Formula, Symmetry, Theory, Debye temperature Θ_D from the average sound velocity [K]
Mg1 N2 Th1, "Pmmn, orthorhombic", rVV10+SOC, 353.1
Sr2HgO2Br2, C2/m, WC, 204.3
Ca2V2O7, C2/m, PBEsol, 429.2
Au1 Cu1 Ta1, "P-6m2, hexagonal", HSE06, 299.2
Au1 Cd3 Rh2 Zn6, "I4mm, tetragonal", PET-OMat-S (machine-learned potential), 195.5
CsRbMg2Sb2, P4mm, PBEsol, 177.9
Hf1 Nb3 Se6, "R-3, rhombohedral", PBEsol, 278.6
InAl4P4Sb, R3m, PBEsol, 389.2